r2SCAN (Freysoldt) run on threefold vacancy beside La in polar HfO2 at Δμ(O) = −2 eV (remark: Fermi level 2 eV below the conduction edge) finished: E^f = 3.26 eV
r2SCAN+rVV10 run on beta-BeO2H2 finished: mass per unit volume = 1.97 g/cm^3, energy above the convex hull of competing phases = -3 meV per atom, cohesive energy per atom = 4.70 eV atom⁻¹ [expt.: density = 1.92 g/cm³ (behoite (β), natural mineral), cohesive energy = 517.98 kcal/mol, or 4.4924 eV per atom (single crystal, atomization enthalpy at 298.15 K)]
RPBE against the same structure run on BaNiP (space group Pnma), compare: structure finished: E − E_ref (RPBE, ref: lower-energy structure in the trial report) = 50 meV per atom
DFT (r2SCAN) run on orthorhombic Sr2PN3 (space group Cmcm) finished: formation energy from the elements = -1.1 eV atom⁻¹
r2SCAN+rVV10 run on monoclinic Pb2TlCl2F5 (space group C2/m), (510) surface plane (remark: perhaps lowered by a distortion) finished: specific surface energy = 0.1 J/m2
DFT (r2SCAN) run on rhombohedral CuLaO3 (space group R-3c) finished: mass per unit volume = 7.24 g/cm^3, cohesive energy per atom = 5.54 eV atom⁻¹
DFT (r2SCAN) run on MoAs (space group I41md) finished: mean atomic volume = 16 A^3/atom
r2SCAN+rVV10 run on orthorhombic SrCsBr3 (space group Pnma) finished: formation energy from the elements = -2.3 eV atom⁻¹